* monoclinic AgCdCl₄ (space group P2₁/c, no. 14): r²SCAN+rVV10 shifted to the HSE06 gap static index of refraction (electronic only) 2.18, optical permittivity ε_opt 4.77, refractive index at 589 nm 1.88, long-wavelength birefringence 0.177, 589 nm birefringence 1.075, photon energy at which the direct absorption coefficient reaches 1 μm⁻¹ 1.56 eV